Calculated properties

crystal, space group, case, method, remark, result
LaYO3, "P3m1, trigonal", "+2.4% uniaxial strain along [1-100], other dimensions held", SevenNet-0 (machine-learned potential), -, E_strain 4.977 meV atom⁻¹; σ_uniaxial (tensile > 0) 4.189 GPa
wurtzite ZnSe, "P6_3mc, hexagonal", "+1.6% uniaxial strain along [0001], other dimensions held", LDA, -, E_strain 2.268 meV atom⁻¹; σ_uniaxial (tensile > 0) 2.012 GPa
19H-SiC, -, "+3% biaxial strain in the (0001) plane, other dimensions held", PET-MAD-S 1.6+D3(BJ) (machine-learned potential), -, E_strain 30.97 meV atom⁻¹; half-trace of the in-plane stress tensor (compression negative) 15.24 GPa
AgInBi2, "Immm, orthorhombic", -2% biaxial strain in the (001) plane, PBE, doubtful, E_strain 4.108 meV atom⁻¹
NiO, R-3m, +2% uniaxial strain along [11-20], rigid-ion Morse (force field), -, E_strain 3.185 meV atom⁻¹; σ_uniaxial (tensile > 0) 5.475 GPa
ScAlIn2N4, "P2/m, monoclinic", +1% biaxial strain in the (001) plane, PET-OMAD-S (machine-learned potential), -, E_strain 2.824 meV atom⁻¹; half-trace of the in-plane stress tensor (compression negative) 4.042 GPa
PtSn4, Ccce, "+3% uniaxial strain along [001], other dimensions held", PBEsol, "doubtful: the k-mesh, or the interpolation on it, may be too coarse", E_strain 8.275 meV atom⁻¹; σ_uniaxial (tensile > 0) 3.738 GPa
PdPb4, Ccce, -1% uniaxial strain along [010], MACE-MPA-0 (machine-learned potential), -, E_strain 0.303 meV atom⁻¹; σ_uniaxial (tensile > 0) -0.340 GPa
CuGaSeTe, "I2_12_12_1, orthorhombic", +3% biaxial strain in the (001) plane, LDA, -, E_strain 10.41 meV atom⁻¹; half-trace of the in-plane stress tensor (compression negative) 2.309 GPa
SrPd2As2, "I4/mmm, tetragonal", +2% biaxial strain in the (001) plane, PBEsol, -, E_strain 5.273 meV atom⁻¹; half-trace of the in-plane stress tensor (compression negative) 2.359 GPa
high quartz (SiO2), -, -0.75% uniaxial strain along [1-100], PET-OMat-S (machine-learned potential), -, E_strain 0.301 meV atom⁻¹; σ_uniaxial (tensile > 0) -0.922 GPa
TiSi2O6, "C222, orthorhombic", -1.5% biaxial strain in the (001) plane, rigid-ion Morse (force field), -, E_strain 2.615 meV atom⁻¹; half-trace of the in-plane stress tensor (compression negative) -1.809 GPa
BaSrTi2O6, "P4/mmm, tetragonal", +1.5% biaxial strain in the (100) plane, rigid-ion Morse (force field), -, E_strain 3.729 meV atom⁻¹; half-trace of the in-plane stress tensor (compression negative) 3.133 GPa
SnGeTe2, "C2/m, monoclinic", +1.5% biaxial strain in the (100) plane, PBE, -, E_strain 2.511 meV atom⁻¹; half-trace of the in-plane stress tensor (compression negative) 0.856 GPa
CuAu-ordered InGaSb2, -, +1.8% shear strain between [110] and [001], CHGNet 0.3.0 (machine-learned potential), -, E_strain -0.061 meV atom⁻¹; shear stress -0.028 GPa
TaWC2, "C2/m, monoclinic", +1.5% shear strain between [001] and [010], MACE-MPA-0 (machine-learned potential), -, E_strain 0.947 meV atom⁻¹; shear stress 1.873 GPa
Hf2Ti3C5, "R-3m, rhombohedral", -0.5% biaxial strain in the (0001) plane, PET-MAD-S 1.6 (machine-learned potential), -, E_strain 0.922 meV atom⁻¹; half-trace of the in-plane stress tensor (compression negative) -2.660 GPa
In3Ga, "Cmmm, orthorhombic", -4.5% biaxial strain in the (100) plane, PET-OMat-S (machine-learned potential), -, E_strain 10.03 meV atom⁻¹; half-trace of the in-plane stress tensor (compression negative) -0.904 GPa
CsTlTiF6, "P3m1, trigonal", "-3% uniaxial strain along [11-20], other dimensions held", PET-OMat-S (machine-learned potential), -, E_strain 1.765 meV atom⁻¹; σ_uniaxial (tensile > 0) -0.962 GPa
h-BN, "P6_3/mmc, hexagonal", +1.5% biaxial strain in the (0001) plane, LDA, -, E_strain 13.22 meV atom⁻¹; half-trace of the in-plane stress tensor (compression negative) 15.82 GPa
TiNbCo4, "F-43m, cubic", -1.5% biaxial strain in the (110) plane, PET-MAD-S 1.6 (machine-learned potential), -, E_strain 6.652 meV atom⁻¹; half-trace of the in-plane stress tensor (compression negative) -6.092 GPa
In2AlAs3, "P3m1, trigonal", "-3% uniaxial strain along [1-100], other dimensions held", PBEsol, -, E_strain 8.715 meV atom⁻¹; σ_uniaxial (tensile > 0) -3.395 GPa
cubic CdSe, "F-43m, cubic", "+1% uniaxial strain along [110], other dimensions held", rVV10, -, E_strain 0.425 meV atom⁻¹; σ_uniaxial (tensile > 0) 0.672 GPa
Ti4CN3, Cmmm, +1% biaxial strain in the (001) plane, CHGNet 0.3.0 (machine-learned potential), -, E_strain 2.063 meV atom⁻¹; half-trace of the in-plane stress tensor (compression negative) 3.419 GPa
Ga2AlAs3, P3m1, "+2% uniaxial strain along [11-20], other dimensions held", GFN1-xTB (tight binding), -, E_strain 2.638 meV atom⁻¹; σ_uniaxial (tensile > 0) 1.799 GPa
Sr2AlTaO6, P4/mmm, -0.75% biaxial strain in the (110) plane, r2SCAN, -, E_strain 1.816 meV atom⁻¹; half-trace of the in-plane stress tensor (compression negative) -2.878 GPa
CsRbClI, P4mm, -1.2% biaxial strain in the (001) plane, MACE-MPA-0 (machine-learned potential), -, E_strain 0.940 meV atom⁻¹; half-trace of the in-plane stress tensor (compression negative) -0.278 GPa
CoNiSi2, "Pmn2_1, orthorhombic", +1.12% shear strain between [001] and [010], SevenNet-l3i5 (machine-learned potential), doubtful: it relaxed to a cell whose proportions differ from the given one's by over 8%, E_strain 0.288 meV atom⁻¹; shear stress 0.717 GPa
Nb3AsP2, "Cm, monoclinic", +2% biaxial strain in the (010) plane, PBEsol, -, E_strain 10.74 meV atom⁻¹; half-trace of the in-plane stress tensor (compression negative) 5.382 GPa
Mg2STe, P3m1, -1% biaxial strain in the (0001) plane, PBEsol, -, E_strain 1.110 meV atom⁻¹; half-trace of the in-plane stress tensor (compression negative) -0.654 GPa
HfWC2, "R-3m, rhombohedral", +2.4% biaxial strain in the (11-20) plane, r2SCAN, doubtful, E_strain 25.71 meV atom⁻¹
Mo3InTe3, "P6_3/m, hexagonal", -1% uniaxial strain along [11-20], PBE, -, E_strain 0.260 meV atom⁻¹; σ_uniaxial (tensile > 0) -0.323 GPa